First-principles data

the RPA on the volume (on r2SCAN's orbitals) run on H1 Re3 Se4 (P-1) finished: RPA atomic volume = 20.02 Å3/atom
the RPA on the volume (on r2SCAN's orbitals) run on Al1 Ca1 Ga1 Se4 (P4/nbm) finished: RPA atomic volume = 24.88 Å3/atom